formula  method  r(Si···Br) of the scissile bond in the transition structure [angstrom]  magnitude of the imaginary vibrational wavenumber at the saddle point, slab kept rigid [1/cm]  Bader charge on the adsorbate in the transition state (net) [e]  ZPE correction to the forward barrier [eV]
loss of one Br atom from adsorbed SiBr3N(CH3)2 to the surface, forming SiBr2N(CH3)2* and Br*, on Si-terminated WSi2(112) in the tetragonal phase  rev-vdW-DF2  2.38  92  -0.36  -0.03
the reaction SiBr3N(CH3)2* → SiBr2N(CH3)2* + Br* on Si-terminated C54-TiSi2(111)  rev-vdW-DF2  2.58  53  -0.31  -0.06